First-principles data

We ran r²SCAN+rVV10 on a lanthanum bismuthide (100) (Fm-3m)/neodymium antimonide (100) (Fm-3m) stack and found that its interface separation energy is 1.35 J m⁻², its d_min (film–substrate) is 3.26 Å and its work function difference (LaBi minus NdSb) is -0.213 eV.
We ran r²SCAN+rVV10 on a titanium diselenide (0001) (P-3m1)/molybdenum diphosphide (010) (Cmc21) stack and found that its interface separation energy is 0.354 J m⁻², its d_min (film–substrate) is 2.98 Å and its work function difference (TiSe2 minus MoP2) is 0.532 eV.
We ran r²SCAN with HSE06 band edges on Ir on InGaAs2(001) (remark: this method failed a lab check: a barrier's change between two contacts on one III–V crystal; this method failed a lab check: a barrier's change between two nitrides or other such compounds on Si or Ge) and found that its Ec − EF at the interface is -0.227 eV and its EF − Ev at the interface is 0.746 eV.
We ran r²SCAN+rVV10 on a zinc fluoride (100) (P42/mnm)/aluminum arsenide (110) (F-43m) stack and found that its interface separation energy is 1.59 J m⁻², its d_min (film–substrate) is 1.76 Å and its interface dipole Δ is -0.730 eV.